Task: estimate the PET-OMat-S (machine-learned potential) result for RhPt₅ [Cmmm].
Answer: wavenumber of the lowest-lying optical phonon at the Brillouin zone centre (negative if imaginary) 94.06 1/cm

Q: What does LDA give for fcc Ar (at p = 6 GPa)?
A: The hole conductivity effective mass (directional harmonic mean) is 1.239 m0.